* TiMnS₄ (space group P2/m), nanosheet, thickness of 2 layers: r2SCAN+rVV10 magnetic moment 0.50 μB/atom